Simulation summary

We ran scalar-relativistic LDA on an isolated pair of neutral I and Ta atoms (lowest electronic state found, classical scattering by the repulsive part of the potential, by centre-of-mass energy) (remark: not checked against measurements) and found that its momentum-transfer cross section (at 100 eV) is 5.76 Å², its momentum-transfer cross section (at 300 eV) is 3.70 Å², its momentum-transfer cross section (at 1000 eV) is 2.10 Å² and its momentum-transfer cross section (at 3000 eV) is 1.18 Å².